{"formula": "near-interface H interstitial in the m-ZrO2(001)/a-SiO2 stack", "case": "host a-SiO2, depth from interface 1: 1.5 Å, bonded neighbors: 1 O at q = +1, 1 Si at q = -1", "xc": "TASK", "remark": "one site in one model; a metastable level in HSE06; includes a wider rearrangement of the stack; the H stays a proton, with its electrons on the stack's own atoms; the same calculation in HSE06 missed its lab check", "transition level above valence band of monoclinic ZrO2 (0/-1) [eV]": 2.26}